Calculated properties

Task: estimate the HSE06 result for the P–vacancy complex (P$_{Si}$–v$_{Si}$) in 4H-silicon carbide [P6$_3$mc, No. 186] (4H polytype, charge -1, spin 1, on the hexagonal site of Si and the quasi-cubic site of Si, about Cs symmetry, nucleus: Si with 4 C at 1.83 to 1.92 Å, 1.83 Å from the atom with the most spin, mean of 2 alike) (remark: the isotropic part lacks core polarization).
Answer: principal ²⁹Si hyperfine value (smallest in size) 10.8 MHz, principal ²⁹Si hyperfine value (middle in size) 12.7 MHz and principal ²⁹Si hyperfine value (largest in size) 13.5 MHz

Task: estimate the HSE06 result for the Al–Au complex (Al$_{Si}$–Au$_{Si}$) in diamond cubic silicon [Fd-3m, No. 227] (charge -1, spin 1/2, about Cs symmetry, nucleus: Si with 4 Si at 2.35 to 2.37 Å, 2.36 Å from the atom with the most spin, mean of 2 alike) (remark: the isotropic part lacks core polarization).
Answer: principal ²⁹Si hyperfine value (smallest in size) -10.3 MHz, principal ²⁹Si hyperfine value (middle in size) -11.5 MHz and principal ²⁹Si hyperfine value (largest in size) -22.6 MHz

Q: What does HSE06 give for the C–C complex (C$_{Si}$–C$_{Si}$) in β-silicon nitride (charge -1, spin 1/2, about C1 symmetry, nucleus: Si with 4 N at 1.72 to 1.74 Å, 2.58 Å from the atom with the most spin) (remark: this charge is never the stable one; the isotropic part lacks core polarization)?
A: The principal ²⁹Si hyperfine value (smallest in size) is -76.4 MHz, the principal ²⁹Si hyperfine value (middle in size) is -76.7 MHz and the principal ²⁹Si hyperfine value (largest in size) is -89.8 MHz.